Calculated properties

- La2Fe3Si4 (Cmcm), spin-unpolarized: DFT-r2SCAN cell volume per atom 17.0 Å^3/atom
- MgTe (F-43m): an optimally tuned hybrid (PBE-based) optimally tuned short-range exact-exchange fraction 42.0 %, spread Ω of the Wannier function used in the optimal tuning 2.84 Å²
- LaGaTcO5 (Pbam): DFT-r2SCAN maximum on-site magnetic moment 1.19 μB, magnetisation μ_0M 0.00 T, energetic preference for ferromagnetism over the lowest-lying alternative ordering -216 meV per magnetic atom
- GeSi2N4 (Pnma): DFT-r2SCAN mass density 4.15 g/cm3, cohesive energy E_c 5.43 eV atom⁻¹
- Ni2ZrS4 (P21/m): r²SCAN+rVV10 maximum on-site magnetic moment 1.24 μB, magnetisation μ_0M 0.00 T, modulus of the electron spin polarization P(E_F) 0.00 %, energetic preference for ferromagnetism over the lowest-lying alternative ordering -7 meV per magnetic atom
- RhSbTe (P2_13): DFT-r2SCAN negative of the reaction energy (−ΔE_r) with solid S 0.39 eV per S atom, first-step mass gain due to S uptake 6.9 %
- delafossite YCuO2 (R-3m): DFT-r2SCAN magnetic moment per atom 0.00 μB per atom
- α-TeO2 (P41212), (101) surface: r²SCAN+rVV10 specific surface energy 0.53 J/m^2
- KMn3O6 (Cmcm): r²SCAN+U+rVV10 modulus of rigidity (G) 37 GPa, Young's modulus 93 GPa
- Ag2HfTiO5 (P1): DFT-r2SCAN cell volume per atom 13.4 Å^3/atom
- InNbTe3 (P-1): r²SCAN+rVV10 (remark: the magnetic order is undecided) maximum on-site magnetic moment 0.38 μB, magnetisation μ_0M 0.03 T, modulus of the electron spin polarization P(E_F) 16 %, energetic preference for ferromagnetism over the lowest-lying alternative ordering 0.0 meV per magnetic atom
- ZnHfWO6 (Pbcn): r²SCANh computed VBM–CBM gap 4.65 eV